{"compound": "tetragonal Ti2V2GeSi", "space_group": "P4mm, tetragonal", "system": "Zr_V center, 1-in-8 replacement", "method": "HSE12s", "mean density of states in a window of roughly ±0.4 eV centred on EF [states/eV per atom]": 0.498}
{"compound": "rhombohedral MnPdTe2", "space_group": "R3m, rhombohedral", "system": "P_Te center (next to 3 Mn and 1 Pd), 1-in-14 replacement", "method": "r²SCAN+rVV10", "mean density of states in a window of roughly ±0.4 eV centred on EF [states/eV per atom]": 0.472, "spin polarisation of the electronic states near the Fermi level [%]": 22.87, "net spin magnetisation per cell [Bohr magnetons]": 25.51, "largest on-site spin moment [Bohr magnetons]": 4.156}
{"compound": "Fe4Pt3Ni", "space_group": "C2/m", "system": "Co substituting for Pt (next to 8 Fe, 2 Ni and 2 Pt), 8.33% Co", "method": "r²SCAN", "mean density of states in a window of roughly ±0.4 eV centred on EF [states/eV per atom]": 0.635, "spin polarisation of the electronic states near the Fermi level [%]": -57.36, "net spin magnetisation per cell [Bohr magnetons]": 57.96, "largest on-site spin moment [Bohr magnetons]": 3.271}
{"compound": "tetragonal Mg3ZrPd4", "space_group": "P4/mmm, tetragonal", "method": "revTPSS", "mean density of states in a window of roughly ±0.4 eV centred on EF [states/eV per atom]": 0.515}
{"compound": "beta-W", "system": "Ag_W center (14-fold site), Ag doping level: 12.5%", "method": "optB86b-vdW", "mean density of states in a window of roughly ±0.4 eV centred on EF [states/eV per atom]": 0.696}
{"compound": "NpS2", "space_group": "P4/nmm", "method": "r²SCAN", "mean density of states in a window of roughly ±0.4 eV centred on EF [states/eV per atom]": 0.889, "spin polarisation of the electronic states near the Fermi level [%]": 74.13, "largest on-site spin moment [Bohr magnetons]": 3.665}
{"compound": "monoclinic TaMo4Si3", "space_group": "C2/c, monoclinic", "system": "Mo_Si[0] center (next to 8 Mo and 2 Si), calculated in a cell of 32 atoms", "method": "r²SCAN", "mean density of states in a window of roughly ±0.4 eV centred on EF [states/eV per atom]": 0.622}
{"compound": "orthorhombic V12Ga3Sn", "space_group": "Pmmm, orthorhombic", "system": "neutral vanadium antisite on the gallium site (site 2 of 2), calculated in a cell of 32 atoms", "method": "r²SCAN", "mean density of states in a window of roughly ±0.4 eV centred on EF [states/eV per atom]": 1.210}
{"compound": "rhombohedral LaNiO3", "method": "PBEsol", "mean density of states in a window of roughly ±0.4 eV centred on EF [states/eV per atom]": 0.415}
{"compound": "monoclinic ordered Sn0.1875Ge0.4375Si0.375", "space_group": "Cm, monoclinic", "system": "Al_Ge center (site 2 of 7), 1-in-14 replacement", "method": "HSE06", "mean density of states in a window of roughly ±0.4 eV centred on EF [states/eV per atom]": 0.083}
{"compound": "tetragonal Au14ZnIn", "space_group": "P4/mmm, tetragonal", "system": "Pd_Au center (site 2 of 5), 1-in-28 replacement", "method": "HSE06", "mean density of states in a window of roughly ±0.4 eV centred on EF [states/eV per atom]": 0.274}
{"compound": "trigonal MoRu5Co", "space_group": "P3m1, trigonal", "system": "W_Mo center (next to 3 Co, 6 Mo and 3 Ru), W doping level: 25%", "method": "r²SCAN", "mean density of states in a window of roughly ±0.4 eV centred on EF [states/eV per atom]": 0.920, "spin polarisation of the electronic states near the Fermi level [%]": -5.64, "net spin magnetisation per cell [Bohr magnetons]": 6.055, "largest on-site spin moment [Bohr magnetons]": 1.783}